Calculated properties

MoSiC$_{2}$ (R3m), neutral $\mathrm{V_{Mo}}$ (site 1 of 2), cell size N$_{atoms}$ = 32
functional: PBEsol
density of states within about 0.4 eV of the Fermi level: 0.382 states/eV per atom

Ba$_{5}$Sr$_{4}$Mg (P4/mmm)
functional: PBEsol
density of states within about 0.2 eV of the Fermi level: 1.458 states/eV per atom
shear modulus (Hill average): 5.68 GPa
Young's modulus (Hill average): 14.57 GPa
elastic constant C11: 21.41 GPa
elastic constant C12: 2.91 GPa
elastic constant C13: 10.33 GPa

Mg$_{3}$ZnN (Pm-3m)
functional: LDA
density of states within about 0.4 eV of the Fermi level: 0.301 states/eV per atom

CuFeSb (R3m), $\mathrm{Co_{Cu}}$ (8-fold site), 1/8 substitution
functional: optB88-vdW
remark: doubtful
net spin moment of the cell: 16.54 μB